monoclinic Mg$_7$In$_2$Ga$_2$ (space group C2/m) / r²SCAN / density of states within about 0.4 eV of the Fermi energy 0.332 states/eV per atom
trigonal Ge$_{10}$Si$_3$C$_3$ (space group P3m1), neutral vacancy on the Si sublattice (V$_{\mathrm{Si}}$) (next to 4 Ge), 48-atom cell / r²SCAN (remark: doubtful: a label or description may not fit the structure that was computed) / average displacement of first-nearest-neighbor atoms away from the defect site -0.554 angstrom
tetragonal Zr$_2$Co$_2$Au (space group P4/mbm), (100)-oriented surface, 10.4 Å film / HSE06 / density of states within about 0.2 eV of the Fermi energy 0.802 states/eV per atom
orthorhombic La$_5$Ga$_2$ (space group Ibam) / PBEsol / density of states within about 0.4 eV of the Fermi energy 1.161 states/eV per atom